1. LaAlN2 in I-42d: r2SCAN atomic volume 14.1 Å³/atom
2. KLiBeH4 in P63: r2SCAN atomic volume 12.4 Å³/atom